We ran PBEsol on the (110) surface of BaPo in Fm-3m (7.5 Å film) and found that its conduction band minimum below the vacuum level is 2.82 eV. We ran r2SCAN+rVV10 on the (100) surface plane of Al2Rh2Ca in P4/mbm (thickness t = 11.1 Å) and found that its E_vac − EF is 4.49 eV. We ran HSE06 on a neutral Cu antisite on the Ag site (Cu_Ag) (next to 8 Ag and 4 In) in InCuAg4 in Cm (vs. pure elements, 36 atoms/cell) (remark: doubtful: it includes the strain energy of another functional's geometry) and found that its E_form is 0.14 eV. When Ni12VSb3 in P4/mmm is calculated with N12, the density of states within about 0.4 eV of the Fermi energy is 0.849 states/eV per atom. When a two-dimensional structure of TaHfS2Se2 in C2/m (4-layer) is calculated with rVV10, the cleavage energy is 0.47 J/m². When In2CuCa in Cmcm is calculated with PBEsol, the density of states within about 0.2 eV of the Fermi energy is 0.332 states/eV per atom. When Pb in I41/amd is calculated with PBEsol, the density of states within about 0.4 eV of the Fermi energy is 0.574 states/eV per atom. When TaNO (P21/c) is measured, the band gap is 2.5 eV. When β-TaNO is calculated with HSE06, the calculated largest Eg near the Fermi energy is 3.105 eV and the calculated energy gap between occupied and unoccupied states is 3.105 eV.